First-principles data

Task: estimate the rev-vdW-DF2 result for PbS2 (lead(IV) sulfide) (space group No. 140).
Answer: atomic volume 23.7 Å3/atom

Task: estimate the r²SCAN result for La2OTe2 (space group Pnma).
Answer: Wulff-shape surface energy Σγ_hkl A_hkl/ΣA_hkl 0.39 J/m², percentage area of the main crystallographic form in the equilibrium habit 35 %, degree of flatness of the equilibrium particle shape 1.18, elongation of the Wulff shape 1.6, sphericity (Wulff construction) 0.87 and E_form (5 nm NP) -2.428 eV per atom

Q: What does r2SCAN+U give for the (10-10) surface plane of K2Ni2Ti2O7 (space group No. 162)?
A: The surface energy is 0.60 J/m².

Q: What does r2SCAN+D4 give for NiPtP4 (space group P-1)?
A: The K_0 is 135 GPa.

Q: What does HSE06 give for InGa2Te3 (space group No. 12)?
A: The computed minimum direct energy gap is 1.86 eV.

Q: What does HSE06 give for Ca2BiVO6 (space group Cmc21)?
A: The computed bandgap is 4.37 eV.

Task: estimate the HSE06 result for PtMo2O8 (space group No. 58).
Answer: computed bandgap 3.51 eV

Task: estimate the r²SCAN result for the (021) surface plane of MgAl6GeP8 (space group No. 6).
Answer: surface energy 0.89 J/m²